Computed values

Crystal  Space group  System  Functional  Remark  Result
short-circuited TiN(111)/Hf0.5Zr0.5O2(001)/TiN(111) capacitor with a polar Pca2_1 film and Ti-terminated electrodes  -  8 cation planes thick, ordered alloy, rock-salt TiN strained to fit the film, abrupt single-domain model, polarization counted from cubic fluorite, with 1/6 O removed for each outermost cation at its top interface  TASK on r2SCAN+rVV10 geometries  not checked against measurements; a band edge is near the Fermi level in r2SCAN+rVV10, so carriers may spill into the film; such voltages were far off in lab checks, mostly with the wrong sign  built-in potential difference at zero D field (electron SBH, top minus bottom) -0.19 V
the aqueous cleavage of the Si-Si bond of Si(SiH3)F2-SiH3 (a cluster model of silicon) by water (helped by HF)  -  3 further explicit waters, etchant at 1 mol/L, associative path  r2SCAN-D4/SMD//B3LYP-D4  this method missed its lab check  G(product complex) − G(separated reactants) at 25 °C -91.2 kJ mol⁻¹
amorphous InGaZnO4 (a-InGaZnO4)  -  O atom (neighbours Ga at 1.87 Å (which has 4 O), Zn at 1.90 Å (4 O), In at 2.10 Å (5 O)), defect-free, quenched sample 2, 1 eV broadening, energy scale calibrated to ZnO's measured peak  r2SCAN with half a core hole  such values missed their lab check; a learned potential made the glass  photon energy at which the O K-edge absorption cross section first reaches 0.25 Mb 531.86 eV; spectral centroid Ec of the oxygen K-edge absorption in the range 528 to 548 eV 538.94 eV; 1st peak energy in O K-XANES (of 2 peaks) 534.8 eV; position of the 2nd of 2 oxygen K-edge absorption peaks 538.5 eV
gaseous WClBr3  -  name: tribromochlorotungsten  ωB97M-V without VV10//ωB97X-D3(BJ)  not checked against measurements  rotationally averaged electronic polarisability in the static limit 18.9 Å³
Ca/Si co-substituted wurtzite AlN with cation-site fractions of 8.33% Ca and 8.33% Si  -  stress-free, one quasi-random Al40Ca4Si4N48 cell, single domain  HSE06  the same calculation in r2SCAN+rVV10 missed its lab check  d33 6.3 pm/V; d31 -2.5 pm/V; d15 -3.5 pm/V; film piezoelectric modulus d33,f under substrate clamping, along c 4.58 pm/V
LuSi  Cmcm, orthorhombic  -  TASK  not checked against measurements  ρλ along the a axis at constant λ 50.1 ×10⁻¹⁶ Ω m²; ρ₀λ product along b (constant mean free path approximation) 32.9 ×10⁻¹⁶ Ω m²; ρ₀λ product along c (constant mean free path approximation) 7.50 ×10⁻¹⁶ Ω m²; product of bulk resistivity and electron mean free path, averaged over current directions, with constant mean free path 16.3 ×10⁻¹⁶ Ω m²
hydroxyl-covered α-Al2O3(0001) surface bearing 15.3 bridging OH groups nm⁻²  -  reaction O-H* + Zr(NEtMe)4 → O-Zr(NEtMe)3* + HNEtMe (first ligand exchange), 1.37 nm² cell  HSE06-D3(BJ)//r2SCAN+rVV10  not checked against measurements; other bonds change too  reaction energy after desorption of the gaseous product, relative to the separated reactants -2.03 eV
Si2Zr(001) surface  Cmcm, orthorhombic  axes: 3.7 × 14.8 × 3.7 Å  rev-vdW-DF2  not checked against measurements  E_surf 1.66 J/m^2